Computed values

Within r2SCAN+U, Na2Sr2NpO6 (space group C2/m) is found to have a mean Bader atomic volume of sodium of 9.7 Å^3, a mean Bader atomic volume of strontium of 17.8 Å^3, a mean Bader atomic volume of neptunium of 14.2 Å^3 and a mean Bader atomic volume of oxygen of 19.0 Å^3. Within r2SCAN, InGeIrO6 (space group P-31c) is found to have an energy separation to the next valence band of the same spin of 0.37 eV. Within HSE06, TcYSr2O6 (space group #14) is found to have a computed minimum direct band gap of 1.44 eV. half-Heusler BiNiSc was studied in r2SCAN shifted to the HSE06 gap + SOC, where its n(0) equals 4.33, its electronic dielectric constant equals 18.8, its index of refraction at 589 nm equals 4.77, its energy at which direct absorption first reaches 1 per micrometre equals 1.03 eV, its computed absorption onset relative to the band gap equals 0.82 eV and its energy at which direct absorption first reaches 10 per micrometre equals 1.29 eV. Mg3Y (space group #221) was studied in r2SCAN, where its D(EF) equals 0.94 per eV per atom. PuCu2P2 (space group P-3m1) was studied in r2SCAN, where its formation energy from the elements equals -0.76 eV atom⁻¹. Zr3SiC (space group Cmcm) was studied in r2SCAN, where its imaginary dielectric function ε2 (interband only) at 0.5 eV equals 37, its imaginary dielectric function ε2 (interband only) at 0.75 eV equals 20, its imaginary dielectric function ε2 (interband only) at 1 eV equals 19, its imaginary dielectric function ε2 (interband only) at 1.25 eV equals 19, its imaginary dielectric function ε2 (interband only) at 1.5 eV equals 17 and its imaginary dielectric function ε2 (interband only) at 2 eV equals 15. Sn2RhZr6 (space group #189) was studied in r2SCAN, where its bulk modulus B0 equals 117 GPa. NiMnCaGe2 (space group #119) was studied in r2SCAN, where its Drude plasma frequency equals 2.32 eV, its RMS Fermi velocity equals 3.03 ×10⁵ m/s, its λ × ρ0 equals 29.4 ×10⁻¹⁶ Ω m², its minimum unscreened plasma frequency equals 2.03 eV, its maximum Drude plasma frequency equals 2.45 eV and its resistivity × MFP along the best axis equals 26.2 ×10⁻¹⁶ Ω m². Within r2SCAN, Nb4C3P (space group #194) is found to have a mean net atomic charge of Nb from Bader analysis of 1.69 e, a mean net atomic charge of C from Bader analysis of -1.84 e and a mean net atomic charge of P from Bader analysis of -1.25 e. FeCaF5 (space group #14) was studied in r2SCAN+U, where its largest sphere-integrated spin magnetic moment equals 4.03 Bohr magnetons and its min E(other magnetic orders) − min E(altermagnetic orders) equals -0.2 meV per magnetic atom. Within r2SCAN, high-temperature barium germanate is found to have a bulk modulus B0 of 56 GPa. FeScGe (space group #129) was studied in r2SCAN, where its mean atomic volume equals 16.6 Å³ per atom. Ca2Mg3Rh (space group R-3m) was studied in r2SCAN, where its formation energy from the elements equals -0.19 eV atom⁻¹. Within r2SCAN, GaAuPt6 (space group #123) is found to have a real dielectric function ε1(633 nm) of -9.0 and an imaginary part of the relative permittivity at 633 nm of 23. Within r2SCAN, FeMn3Ta2 (space group #166) is found to have a Ta 5d orbital occupancy per atom of 4.1, a centroid of the occupied Ta 5d PDOS (EF = 0) of -2.39 eV, a Mn 3d orbital occupancy per atom of 5.8, a centroid of the occupied Mn 3d PDOS (EF = 0) of -2.33 eV, a Fe 3d orbital occupancy per atom of 6.8 and a centroid of the occupied Fe 3d PDOS (EF = 0) of -2.50 eV. Within r2SCAN, Cu4Y3Si2 (space group #12) is found to have an imaginary dielectric function ε2 (interband only) at 3 eV of 6.4 and an imaginary dielectric function ε2 (interband only) at 5 eV of 8.7. Y6O5F8 (space group #18) was studied in r2SCAN, where its mean Bader atomic volume of yttrium equals 12.2 Å^3, its mean Bader atomic volume of oxygen equals 14.1 Å^3 and its mean Bader atomic volume of fluorine equals 13.1 Å^3. Within r2SCAN, WIr2Pt4 (space group C2/m) (remark: metallic, and in good metals electrons carry most of the heat) is found to have a Pugh's ductility index (B/G) of 2.31, a longitudinal speed of sound of 4.75 km/s, a S-wave velocity VS of 2.49 km/s, a mean sound velocity vm of 2.78 km/s, a Debye characteristic temperature of 336 K and a minimum lattice contribution to the thermal conductivity of 0.89 W m-1 K-1. Within r2SCAN, In2Ag (space group #225) is found to have an imaginary dielectric function ε2 (interband only) at 0.5 eV of 24, an imaginary dielectric function ε2 (interband only) at 0.75 eV of 29, an imaginary dielectric function ε2 (interband only) at 1 eV of 22, an imaginary dielectric function ε2 (interband only) at 1.25 eV of 27, an imaginary dielectric function ε2 (interband only) at 1.5 eV of 40 and an imaginary dielectric function ε2 (interband only) at 2 eV of 20. Within r2SCAN+rVV10, Li2TeI6 (space group R-3) is found to have an E(VB) − E(VB−1) of 0.03 eV. Within r2SCAN+rVV10, Pd2Te3 (space group #63) is found to have an energy above hull (E_hull) of 89 meV/atom, an energy of cohesion of 3.55 eV atom⁻¹, a mass per unit volume of 7.07 g/cc and a heat of formation with spin-orbit effects included of -0.261 eV atom⁻¹. Within r2SCAN+rVV10, GaScAg2Se4 (space group #82) is found to have an elastic stiffness C16 of -0.3 GPa. Rh5Ti3 (space group #65) was studied in r2SCAN, where its D(EF) equals 0.50 per eV per atom. Within r2SCAN, ZnZr2N (space group #63) is found to have an average interband ε₂ between 800 and 2500 nm of 33. SnRu2Y3 (space group #123) was studied in r2SCAN, where its reflectance (λ = 450 nm) equals 47 %, its reflectance (λ = 550 nm) equals 47 %, its reflectance (λ = 633 nm) equals 53 % and its reflectance (λ = 650 nm) equals 55 %. Mg2AuAl3 (space group P63/mmc) was studied in r2SCAN, where its elastic stiffness C11 equals 139 GPa, its elastic stiffness C12 equals 59.2 GPa, its elastic stiffness C13 equals 51.8 GPa, its elastic stiffness C33 equals 184 GPa and its elastic stiffness C44 equals 43.6 GPa. Within r2SCAN, In3Ti2Hf4 (space group #12) is found to have a Drude plasma frequency of 1.99 eV, an RMS Fermi velocity of 1.98 ×10⁵ m/s, a λ × ρ0 of 27.1 ×10⁻¹⁶ Ω m², a minimum unscreened plasma frequency of 1.83 eV, a maximum Drude plasma frequency of 2.16 eV and a resistivity × MFP along the best axis of 25.5 ×10⁻¹⁶ Ω m². Within r2SCAN, ThBa2PoO6 (space group #148) is found to have a mean atomic volume of 17.7 Å³ per atom. ZnAu2Ag3 (space group #65) was studied in r2SCAN, where its mean Bader atomic volume of silver equals 16.2 Å^3, its mean Bader atomic volume of gold equals 19.8 Å^3 and its mean Bader atomic volume of zinc equals 12.7 Å^3. Ge5As2Te8 (space group #12) was studied in r2SCAN+rVV10, where its computed energy band gap equals 0.00 eV. Rh4Zn3Al (space group P4/mmm) was studied in r2SCAN, where its bulk modulus B0 equals 202 GPa.